We ran r²SCAN on Ti3Li2S6 in C2/m and found that its heat of formation is -1.6 eV atom⁻¹. We ran r²SCAN+rVV10 on Pu3Rb2Se6 in C2/m and found that its heat of formation is -1.8 eV atom⁻¹. When NiCoLa2C in P4/mmm is calculated with r²SCAN, the heat of formation is -0.1 eV atom⁻¹. We ran r²SCAN on InPd2Mg2 in R-3m and found that its heat of formation is -0.6 eV atom⁻¹. When SrIr4Si3 in P4/mmm is calculated with r²SCAN, the heat of formation is -0.8 eV atom⁻¹. We ran r²SCAN on Sr2ScZrO6 in C2/m and found that its heat of formation is -3.3 eV atom⁻¹. We ran r²SCAN on CrPt9Ga2 in P4/mmm and found that its heat of formation is -0.4 eV atom⁻¹. When Sc2CoPdGa4 in Amm2 is calculated with r²SCAN, the heat of formation is -0.6 eV atom⁻¹. When Y8P3NS4 in R-3m is calculated with r²SCAN, the heat of formation is -2.1 eV atom⁻¹. When Fr2RbAs in P63/mmc is calculated with r²SCAN+rVV10, the heat of formation is -0.4 eV atom⁻¹. We ran r²SCAN+rVV10 on BiPb2Rb2Sb in P3m1 and found that its heat of formation is -0.4 eV atom⁻¹. We ran r²SCAN on Sn5Pd3Sr2 in Ibam and found that its heat of formation is -0.7 eV atom⁻¹. When Sn3Zr5N in P6_3/mcm is calculated with r²SCAN, the heat of formation is -1.0 eV atom⁻¹. We ran r²SCAN+rVV10 on Cs2PuI5Cl in I4mm and found that its heat of formation is -1.6 eV atom⁻¹. When ZrTiFe4 in F-43m is calculated with r²SCAN, the heat of formation is -0.2 eV atom⁻¹. We ran r²SCAN on SrYMg6 in Amm2 and found that its heat of formation is 0.0 eV atom⁻¹. When Sc2O2Se in Fddd is calculated with r²SCAN, the heat of formation is -3.2 eV atom⁻¹. When UMnK2Te4 in P2/m is calculated with r²SCAN+rVV10, the heat of formation is -1.0 eV atom⁻¹. When K2CaZrSe4 in P2/m is calculated with r²SCAN+rVV10, the heat of formation is -1.8 eV atom⁻¹. We ran r²SCAN on CrCdO4 in C2/m and found that its heat of formation is -1.7 eV atom⁻¹. When SnAl4Ru5 in P4/mmm is calculated with r²SCAN, the heat of formation is -0.6 eV atom⁻¹. When GaMnCu2Se4 in I-4 is calculated with r²SCAN, the heat of formation is -0.6 eV atom⁻¹. We ran r²SCAN on Al2Ti3 in R-3m and found that its heat of formation is -0.4 eV atom⁻¹. When Mg3P2 in P-3m1 is calculated with r²SCAN, the heat of formation is -0.8 eV atom⁻¹. As measured, Mg3P2 (cubic, Ia-3) has a formation enthalpy of -466 kJ/mol. We ran r²SCAN on K3VO(CO3)(O2)2 in Cm and found that its heat of formation is -1.8 eV atom⁻¹. We ran r²SCAN on MnFe in P4/nmm and found that its heat of formation is 0.1 eV atom⁻¹. We ran r²SCAN on Ga2Co3Sc in P6/mmm and found that its heat of formation is -0.3 eV atom⁻¹. When In5Ag4La2 in Immm is calculated with r²SCAN, the heat of formation is -0.4 eV atom⁻¹. We ran r²SCAN+U+rVV10 on MoTlCsCl6 in P312 and found that its heat of formation is -1.4 eV atom⁻¹. We ran r²SCAN on Co8MgSc3 in R3m and found that its heat of formation is -0.2 eV atom⁻¹. We ran r²SCAN on GaNiTm in Pnma and found that its heat of formation is -0.7 eV atom⁻¹. When I2AsF6 in C2/m is calculated with r²SCAN+rVV10, the heat of formation is -1.8 eV atom⁻¹.